First-principles data

LAK on r²SCAN geometries predicts that an O atom (bonded to 2 Ga and 1 Zn at 1.82 to 1.91 Å) in InGaZnO4 (amorphous, low density, 5.53 g/cm³) (quenched structure 2, no defects) (remark: such values missed their lab check; a learned potential made the glass) has a C_Q (e²qQ/h) of ¹⁷O of 4.58 MHz.